DFT results

- hexagonal WRh3 intermetallic (P63/mmc), Ta_W, 1 of 6 replaced: SOGGA DOS within ~0.4 eV of E_F 0.675 states/eV per atom
- BaCaMgAu2 (I-4m2), neutral Ca vacancy, 25-atom cell: DFT (r2SCAN) DOS within ~0.4 eV of E_F 0.572 states/eV per atom
- monoclinic titanium gallium carbide (Ti8GaC4) (C2/m), Mn_Ti (site 2 of 2), 1 of 16 replaced: r2SCAN-L DOS within ~0.4 eV of E_F 0.626 states/eV per atom
- orthorhombic In5NAs4 (Imm2), Hg_In (next to 2 N), 1 of 15 replaced: DFT (PBEsol) (remark: doubtful: it relaxed to a cell whose proportions differ from the given one's by over 8%) DOS within ~0.4 eV of E_F 0.262 states/eV per atom
- Ca2ScAg3 (P4/mmm), neutral Sc interstitial, 24-atom cell: optPBE-vdW DOS within ~0.4 eV of E_F 0.781 states/eV per atom
- trigonal niobium(II) sulfide (P3m1), Cd_Nb, 1 of 18 replaced: DFT (LDA) DOS within ~0.4 eV of E_F 0.616 states/eV per atom
- trigonal tantalum niobium tungsten sulfide (Ta2NbWS8) (P3m1), Cl_S (site 4 of 8), 1 of 32 replaced: r2SCAN+rVV10 (remark: doubtful: the cells may differ in a second way, such as a distortion that only some of them made, so their differences needn't come from the stated change) DOS within ~0.4 eV of E_F 0.422 states/eV per atom
- trigonal magnesium boride (Mg2B) (P-3m1), Al_B, 1 of 18 replaced: DFT (r2SCAN) DOS within ~0.4 eV of E_F 0.297 states/eV per atom
- NiAs-type aluminum monophosphide (P63/mmc), neutral Va_P, supercell of 48 atoms: DFT (PBEsol) DOS within ~0.4 eV of E_F 0.147 states/eV per atom
- hexagonal magnesium copper phosphide (MgCuP) (P63/mmc), Ga_Mg, 5.56% Ga doping: r2SCAN+D3(BJ) DOS within ~0.4 eV of E_F 0.086 states/eV per atom
- hexagonal hafnium palladium bismuth antimonide (Hf3Pd3BiSb2) (P-62m): N12 DOS within ~0.4 eV of E_F 0.611 states/eV per atom
- L12 VRh3: MS-B86bl DOS within ~0.4 eV of E_F 0.632 states/eV per atom
- cubic Co2FeAl intermetallic (Fm-3m), Ga_Co, 1 of 16 replaced: r2SCAN+rVV10 DOS within ~0.4 eV of E_F 0.342 states/eV per atom, degree of spin polarisation around E_F 2.72 %, total spin magnetic moment of the cell 40.65 μ_B, max. atomic spin moment m_s 2.995 μ_B
- trigonal Hf2SnS5Te (P3m1), neutral Va_Hf (3-fold site), supercell of 36 atoms: DFT (r2SCAN) DOS within ~0.4 eV of E_F 0.116 states/eV per atom
- α-ferrous molybdate, Al_Fe (site 1 of 2), 1 of 4 replaced: hybrid DFT (HSE06) (remark: doubtful: the cell isn't fully relaxed) DOS within ~0.4 eV of E_F 0.010 states/eV per atom, total spin magnetic moment of the cell 11 μ_B, max. atomic spin moment m_s 3.553 μ_B
- orthorhombic tungsten rhenium selenide (WReSe4) (Pmmn): optB86b-vdW DOS within ~0.4 eV of E_F 0.384 states/eV per atom